Simulation summary

| Crystal | Space group | Case | Method | Remark | Result |
|---|---|---|---|---|---|
| ordered Hf0.5Ti0.5NbGe | I4mm | (100) slab, 7.6 Å slab | PET-OMat-S (machine-learned potential) | - | surface formation energy 2.01 J/m^2 |
| N2 Sr1 Ti1 | P4/nmm | (100) slab, 13.5 Å slab | HSE06 hybrid DFT | - | EA 1.58 eV |
| Hg2 U1 | P6/mmm | (10-10) slab, 8.8 Å slab | WC | doubtful: it includes the strain energy of another functional's geometry | surface formation energy 1.14 J/m^2 |
| O4 Pt1 Ru1 | P2_1/c | (010) slab, 6.7 Å slab | r²SCAN+SOC | doubtful: it includes the strain energy of another functional's geometry | surface formation energy 1.84 J/m^2 |
| La2GeMoO8 | I-4 | neutral Mo vacancy, 48-atom cell, from the pure elements | DFT (PBEsol) | - | formation enthalpy 16.98 eV |
| Sc2Au4ZnGa | R-3m | - | r2SCAN meta-GGA | - | average volume per atom 17.5 Å³ per atom |
| Co1 Ge4 La4 N4 Pd3 | I-42m | - | r2SCAN meta-GGA | - | mean density of states in a window of roughly ±0.4 eV centred on EF 0.359 states/eV per atom; ΔH_mix relative to LaPdGeN (P4/nmm) and LaCoGeN (P4/nmm) 0.381 meV/atom |
| Ag1 Y4 Zn1 | P4/mmm | - | r²SCAN+D3(BJ)-ATM | - | formation enthalpy -0.22 eV/atom |
| ordered Hf0.25Zr0.25Ti0.5O2 | P422 | - | r2SCAN meta-GGA | - | average volume per atom 10.4 Å³ per atom |
| SrZnCl4 | I41/a | (001) surface, 10.7 Å film | r2SCAN meta-GGA | - | EA 2.67 eV |
| L12 TiPd3 | - | point defect As_Pd, sublattice concentration 1/24 | r2SCAN meta-GGA | - | unit-cell parameter a 3.904 angstrom; mean dopant–neighbour distance over the 12 closest atoms 2.790 angstrom; relative change in volume per atom 0.816 % |
| Ba2 S3 Sr1 | P-3m1 | - | DSH | - | calculated largest eigenvalue gap in the neighborhood of the Fermi level 4.046 eV; calculated energy separation between the highest filled and lowest empty states 4.046 eV |
| Mn6Rh5Pd | Cmmm | (010) surface, 12.7 Å film | HSE06 hybrid DFT | - | calculated energy band gap 0.00 eV |
| As1 Ca1 In1 | P4/nmm | - | r2SCAN meta-GGA | - | average volume per atom 27.3 Å³ per atom |
| Al4 Ga1 In1 S1 Se5 | Cm | - | r²SCAN+D3(BJ) | doubtful | average electron effective mass 0.43 m₀ |
| Ti2TaNbCo12 | P4/mmm | neutral Co vacancy (next to 8 Co, 2 Ta and 2 Ti), 32-atom cell | r2SCAN meta-GGA | - | mean density of states in a window of roughly ±0.4 eV centred on EF 0.698 states/eV per atom; spin polarization P close to the Fermi level -83.17 %; net spin magnetization integrated over the cell 17.11 Bohr magnetons; max. atomic spin moment ms 1.462 Bohr magnetons |